Simulation summary

| compound | symmetry | system | theory | result |
|---|---|---|---|---|
| CsCdAl2P3 | Ama2, orthorhombic | neutral Cd monovacancy | r²SCAN | ΔM_tot per vacancy 0.00 μ_B |
| CuZn7Ta16O48 | C2/m | - | r2SCANh | formation energy from the elements -2.8 eV/atom |
| (0001) CsSc3Te4 surface | R-3m, rhombohedral | - | r²SCAN | surface energy per unit area 0.3 J/m^2 |
| Ni5Be6 | Immm | (123) surface, no spin | r²SCAN | electron work function 5.0 eV |